Task: estimate the DFT-r2SCAN result for manganese platinum antimonide (MnPt<sub>3</sub>Sb<sub>8</sub>) (R-3).
Answer: electrons per atom (filled shells, Sb 5p) 3.3 and band centre from the Fermi level (filled shells, Sb 5p) -3.12 eV

Q: What does DFT-r2SCAN give for CuHF<sub>3</sub> (P2<sub>1</sub>/c)?
A: The electron mass (along c) is 12 m_e and the electron mass (normal to the bc plane) is 46 m_e.

Task: estimate the DFT-r2SCAN result for TiRuIr2 (P4/mmm).
Answer: states at Fermi level with spin-orbit coupling 0.95 per eV per atom and cohesive energy with spin-orbit coupling 6.49 eV/atom

Task: estimate the DFT-r2SCAN result for MnIr2Al4 (R-3m).
Answer: elastic constant (C11) 310 GPa, elastic constant (C12) 129 GPa, elastic constant (C13) 85.3 GPa, elastic constant (C33) 298 GPa, elastic constant (C44) 72.9 GPa and elastic constant (C14) -14.0 GPa

Q: What does DFT-r2SCAN give for BaMgRhAl2 (P4/mmm)?
A: The quadrupole coupling size (Al) is 22.1 MHz and the highest NQR line (Al) is 6.56 MHz.

Q: What does DFT-r2SCAN give for iron arsenide (Fe<sub>5</sub>As) (Cmmm)?
A: The permittivity at 633 nm (ε1) is -4.3 and the permittivity at 633 nm (ε2) is 21.

Task: estimate the DFT-r2SCAN result for Cu<sub>6</sub>IrO<sub>8</sub>Br (Fm-3m).
Answer: calculated least direct gap 0.45 eV and calculated band gap with spin-orbit coupling 0.41 eV

Task: estimate the r²SCAN+rVV10 result for C<sub>8</sub>H<sub>7</sub>NO<sub>2</sub>S (P2<sub>1</sub>/c).
Answer: field gradient Vzz (N) -9.11 ×10²¹ V/m², field gradient's asymmetry (N) 0.05, quadrupole coupling size (N) 4.50 MHz, highest NQR line (N) 3.43 MHz, field gradient Vzz (S) 8.35 ×10²¹ V/m² and field gradient's asymmetry (S) 0.18

Q: What does DFT-r2SCAN give for Fe4Co3 (R3m)?
A: The mean Bader charge (Fe) is 0.13 e and the mean Bader charge (Co) is -0.17 e.

Q: What does r²SCAN+rVV10 give for C<sub>3</sub>H<sub>14</sub>Cl<sub>5</sub>N (Cc)?
A: The volume is 12 Å³ per atom.

Task: estimate the DFT-r2SCAN result for Na<sub>3</sub>B<sub>7</sub>O<sub>12</sub> (P-1).
Answer: hydrostatic bulk modulus 30.4 GPa

Task: estimate the DFT-r2SCAN result for intermetallic Ag<sub>9</sub>InGa<sub>2</sub> (P4/mmm).
Answer: mean Bader basin volume (Ag) 17.7 Å³, mean Bader basin volume (In) 18.2 Å³ and mean Bader basin volume (Ga) 15.7 Å³

Task: estimate the DFT-r2SCAN result for intermetallic Ti<sub>6</sub>ZnAl<sub>3</sub> (P2<sub>1</sub>/m).
Answer: largest spin moment within a sphere 0.83 μB

Q: What does r²SCAN+rVV10 give for intermetallic BaAg<sub>6</sub>Bi<sub>2</sub> (P4/mmm)?
A: The volume is 24 Å³ per atom.

Task: estimate the DFT-r2SCAN result for intermetallic Ba<sub>5</sub>Pt<sub>2</sub>In (Immm).
Answer: permittivity at 633 nm (ε1) -2.7 and permittivity at 633 nm (ε2) 6.9

Task: estimate the r²SCAN+rVV10 result for Y6AsTe3S2 (C2/m).
Answer: elastic constant (C11) 137 GPa, elastic constant (C12) 40.2 GPa, elastic constant (C13) 55.8 GPa, elastic constant (C22) 138 GPa, elastic constant (C23) 55.7 GPa and elastic constant (C33) 128 GPa

Task: estimate the r²SCAN+rVV10 result for La6BiP2Se3 (C2/m).
Answer: elastic constant (C11) 156 GPa, elastic constant (C12) 24.5 GPa, elastic constant (C13) 29.3 GPa, elastic constant (C22) 123 GPa, elastic constant (C23) 67.1 GPa and elastic constant (C33) 114 GPa

Task: estimate the r²SCAN+rVV10 result for cesium sodium antimonide (CsNa<sub>2</sub>Sb) (Pmmn).
Answer: distance to the next valence band 0.07 eV

Q: What does r²SCAN+rVV10 give for C<sub>10</sub>H<sub>20</sub>N<sub>2</sub>NiS<sub>4</sub> (P2<sub>1</sub>/c)?
A: The field gradient Vzz (N) is -6.81 ×10²¹ V/m², the field gradient's asymmetry (N) is 0.03, the quadrupole coupling size (N) is 3.36 MHz, the highest NQR line (N) is 2.54 MHz, the field gradient Vzz (Ni) is -16.4 ×10²¹ V/m² and the field gradient's asymmetry (Ni) is 0.09.

Task: estimate the DFT-r2SCAN result for intermetallic Ca<sub>2</sub>Cu<sub>3</sub>GaAl<sub>4</sub> (P-4m2).
Answer: quadrupole coupling size (Ga) 15.2 MHz and highest NQR line (Ga) 7.60 MHz

Task: estimate the DFT-r2SCAN result for scandium hafnium titanium nitride (ScHf<sub>2</sub>Ti<sub>3</sub>N<sub>6</sub>) (C2/m).
Answer: interband ε2 (0.5 eV) 45, interband ε2 (0.75 eV) 43, interband ε2 (1 eV) 16, interband ε2 (1.25 eV) 8.0, interband ε2 (1.5 eV) 5.1 and interband ε2 (2 eV) 3.0

Q: What does DFT-r2SCAN give for HfZrTiNi<sub>2</sub>Pd<sub>2</sub>As<sub>4</sub> (Pm)?
A: The energy of formation is -0.8 eV per atom.

Q: What does r²SCAN+rVV10 give for thallium lead hafnium selenide (Tl<sub>2</sub>PbHfSe<sub>4</sub>) (C2/c)?
A: The shear modulus is 23.8 GPa, the Young's modulus is 60.5 GPa, the Poisson ratio is 0.27, the density is 8.24 g/cm³, the hydrostatic bulk modulus is 43.9 GPa and the universal anisotropy index is 1.3.

Q: What does DFT-r2SCAN give for La<sub>3</sub>BC<sub>3</sub> (Cmcm)?
A: The states at the Fermi level is 0.043 per eV per atom.